We ran DFT (PBE) on MnCoPdNi [Pmmm] (-3% biaxial strain in the (100) plane, other dimensions held) and found that its density of states within about 0.2 eV of the Fermi level is 1.100 states/eV per atom, its mean Fermi velocity is 2.603 10⁵ m/s, its largest spin moment on one atom is 3.194 μB and its mean in-plane stress, positive in tension is -12.29 GPa. When GaN4Ti3 [Pm-3m, No. 221] is calculated with PET-OMat-S (machine-learned potential), the bulk modulus is 251 GPa. We ran DFT (PBEsol) on Ga3As2Sb [P3m1] and found that its bulk modulus is 62 GPa. When CoMgO2 [Pmn21, No. 31] ((010) plane strained biaxially by +2%) is calculated with PBE+U, the net magnetic moment is 0.75 μB/atom.